DFT results

DFT-HSE06 gives the (100) surface of LaCuIrGe2 (I-4m2) (8.3 Å film) a work function of 3.60 eV.
DFT-HSE06 predicts that a slab cut parallel to the (110) plane of Ir4NiRh4 (about 11 Å thick (on the ordered crystal's own axes), with Pt for the outermost Ir) has a work function of 5.31 eV.
DFT-r2SCAN predicts that AsTa(10-10) surface (P6_3/mmc) (11.6 Å film) has a work function of 4.45 eV.
HISS+SOC gives RuTa2(001) surface (I4/mmm) (4.8 Å film) (remark: doubtful) a work function of 3.78 eV.